DFT results

tetragonal Al₅P₂Sb₃ (I4̄m2) by PET-OMat-S+D3(BJ) (machine-learned potential) -> G_VRH 33.02 GPa, E_Hill 84.68 GPa, elastic stiffness coefficient c11 116.3 GPa, elastic stiffness coefficient c12 29.23 GPa, elastic stiffness coefficient c13 49.96 GPa, elastic stiffness coefficient c33 92.74 GPa
rhombohedral cobalt monosilicide (CoSi) (R3̄m) by HSE12s -> theoretical bandgap energy 0.00 eV
cubic TiPtSi (F4̄3m) by PBEsol+DMFT -> maximum long-time d-shell magnetic moment in the paramagnetic phase 0.000 μ_B, largest unscreened (instantaneous) d-shell local moment 1.573 μ_B
full-Heusler Ba₂AuSb by DFT-PBEsol (remark: without LO-TO splitting) -> highest phonon wavenumber at q = 0 (without LO–TO splitting) 102 cm⁻¹